Simulation summary

## hcp elemental ruthenium, -1.5% uniaxial strain along [0001]
DFT (PBEsol) results
lowest q = 0 optical phonon frequency ν_opt (minus sign if imaginary): 207.2 cm^-1

## 1T-titanium disulphide, +2% uniaxial strain along [11-20], other dimensions held
DFT-LDA results
lowest q = 0 optical phonon frequency ν_opt (minus sign if imaginary): 181.3 cm^-1